DFT results

According to LDA, a neutral Te-on-Ga antisite defect (site 2 of 3) in ordered In0.25Ga0.75Te0.25Se0.75 (P3m1) (biaxially strained by +2% in the (0001) plane (ordered-cell indices), supercell of 32 atoms) has a calculated E_LUMO − E_HOMO of 0.000 eV.
At the PBE level, a neutral In vacancy (site 1 of 2) in In2Ga3Sb5 (P1) (30-atom cell) (remark: doubtful: the moment doesn't fit the electron count, so bands are partly filled on this k-mesh) shows a calculated E_LUMO − E_HOMO of 0.000 eV and a calculated widest DOS gap near the Fermi level EF of 0.204 eV. When undoped Ga0.6In0.4Sb (alloy, F-43m) is measured, the band gap is 0.4 eV (polycrystal, 300 K, electrical and optical).
At the LDA level, a neutral Mo-on-Se antisite defect in ordered MoS1.5Se0.5 (P-6m2) (36 atoms/cell) (remark: doubtful: the moment doesn't fit the electron count, so bands are partly filled on this k-mesh) shows a calculated E_LUMO − E_HOMO of 0.000 eV.
According to HSE06, a neutral H interstitial in NaFeF3 (Cmcm) (30 atoms/cell) has a calculated E_LUMO − E_HOMO of 0.830 eV, a net spin magnetization integrated over the cell of 23 μ_B and a highest spin magnetic moment among all atomic sites of 3.512 μ_B.